First-principles data

Compound; Case; Functional; Remark; Activation barrier (from the adsorbed state) [eV]; Transition-state energy (relative to the separated reactants) [eV]; Reverse barrier (from the adsorbed products) [eV]; Overall barrier (largest rise from any state to a later one, desorption included) [eV]
α-cristobalite SiO2(101) with 4.9 single silanols per nm²; "reaction O-ZnMe* + H → O-Zn(CH2)* + H2 (hydrogen abstraction by a radical; following O-H* + ZnMe2 → O-ZnMe* + CH4; the grafted Zn is bonded to one O of the surface), 1.63 nm² cell"; ωB97M-V//r²SCAN+rVV10 with a CCSD(T) cluster correction; not checked against measurements; 0.38; 0.38; 0.53; 0.38